Calculated properties

Calculations on CuGaSn [P4/nmm] with SOGGA yield a density of states within about 0.2 eV of the Fermi level of 0.371 states/eV per atom, a Drude plasma energy (mean over directions) of 7.801 eV, a Drude plasma energy (in the basal plane) of 8.153 eV, a Drude plasma energy (along c) of 7.044 eV, a resistivity times mean free path, ρλ (mean over directions) of 9.394 10⁻¹⁶ Ω m² and a resistivity times mean free path, ρλ (in the basal plane) of 8.617 10⁻¹⁶ Ω m².
Calculations on Ca₂Pd₃In [R3̄m] with PBEsol yield a density of states within about 0.2 eV of the Fermi level of 0.430 states/eV per atom.
Calculations on Ti₃MoRu₄ [Pmmm] with PBEsol yield a density of states within about 0.2 eV of the Fermi level of 0.834 states/eV per atom, a shear modulus (Hill average) of 91.60 GPa, a Young's modulus (Hill average) of 244.8 GPa, a Poisson's ratio (Hill average) of 0.336, a longitudinal speed of sound in a polycrystal of 6.288 km/s and a transverse speed of sound in a polycrystal of 3.123 km/s.
With AM05, we obtain for Ag₄CuSi [P4/mmm] a density of states within about 0.2 eV of the Fermi level of 0.369 states/eV per atom.